DFT results

- NaLaS2 [R-3m]: PET-OMAD-S (machine-learned potential) elastic stiffness coefficient c44 18.32 GPa, ν_VRH 0.358, longitudinal acoustic velocity (polycrystalline average) 4.915 km/s, speed of sound (shear waves, polycrystal) 2.313 km/s, Debye temperature ΘD from the average sound velocity 265.1 K
- NaNCO [R3m, #160]: PBEsol effective mass of electrons 0.65 mₑ